ordered Ta0.5Nb0.5Pd3 in P21/m, (2,2) superlattice
functional: r2SCAN meta-GGA
ρ: 12.37 g/cc
average nearest-neighbor distance: 2.748 angstrom
a: 4.867 angstrom
cell length b: 4.571 angstrom
c-axis length: 11.01 angstrom
lattice angle β of the conventional cell: 90.00 degrees

AgAu4Ta in P4/mmm
functional: WC
near-Fermi-level density of states (DOS, window half-width ≈ 0.4 eV): 0.442 states/eV per atom